DFT results

1. AgMgF$_3$ (space group R$\bar{3}$c): r²SCAN+U, scaled to measurement photoluminescence (PL) emission energy of divalent manganese from r2SCAN with a Hubbard U correction 2.00 eV
2. Ru$_3$Os (space group P6$_3$/mmc), (10$\bar{1}$0) face: r2SCAN meta-GGA surface energy per unit area 3.24 J m⁻²
3. Co$_4$Ga$_3$Ge (space group R3): r2SCAN meta-GGA elongation of the equilibrium crystal habit 1.07, equilibrium morphology flatness 1, mean specific surface energy of the Wulff polyhedron 1.62 J m⁻², formation energy of a 5-nanometer particle 0.037 eV/atom, sphericity of the equilibrium crystal shape 0.96
4. MgZnGa (space group C2/m), (20$\bar{1}$) face: r2SCAN meta-GGA surface energy per unit area 0.71 J m⁻²